Computed values

Compound	Symmetry	Case	Method	Remark	Formation energy [eV]
Ru3WTa4	I4/mmm	neutral missing Ru atom (VRu) (14-fold site), relative to the pure elements, supercell of 32 atoms	r²SCAN+D3(BJ)+SOC	doubtful: it includes the strain energy of another functional's geometry	2.2
Zn2HgMgTe4	P3m1	neutral missing Te atom (VTe) (next to 3 Hg and 1 Zn), relative to the pure elements, supercell of 32 atoms	TM	doubtful: it includes the strain energy of another functional's geometry	1.8